Calculated properties

yttrium interstitial in hydrogenated silicon nitride glass (SiN:H), 20 at.% hydrogen, mean over cells' lowest sites
functional: HSE06 on r²SCAN geometries
remark: not checked against measurements; the glass is a bond-switching model; the guest binds to a flaw of the glass in some cells
(+1/0) level relative to the valence band maximum: 4.03 eV

gaseous AsOCl3⁺, doublet, cation of: trichlorooxoarsenic
functional: ωB97X-D3(BJ)
ZPE: 0.197 eV
lowest vibrational frequency in the harmonic approximation: 109 cm⁻¹
harmonic wavenumber of the highest-frequency mode: 769 cm⁻¹

the gas-phase reaction HfCp(NMe2)3 + HF → HfF(NMe2)3 + CpH
functional: transition-state theory on PBE0-D3(BJ)
remark: not checked against measurements; the barrier from the reactants' complex may be much higher
lg(k′/s⁻¹) at 200 °C and 100 Pa coreactant partial pressure, pseudo-first-order: -1.0
lg(k′/s⁻¹) at 300 °C and 100 Pa coreactant partial pressure, pseudo-first-order: -0.4
lg(k′/s⁻¹) at 400 °C and 100 Pa coreactant partial pressure, pseudo-first-order: 0.0

a free-standing (001) film of 2 cation layers cut from tetragonal (P42/nmc) Hf0.5Zr0.5O2, indexed on a 3.6 × 3.6 × 5.2 Å cell, Hf and Zr in alternate planes, with 2 H2O taken up on each face per 26 Å² cell
functional: r²SCAN on r²SCAN+rVV10 geometries
remark: not checked against measurements; the film left that phase as it relaxed, and what it became depends on the search; sensitive to the arrangement of H
abs. face-to-face vacuum-level offset: 0.01 eV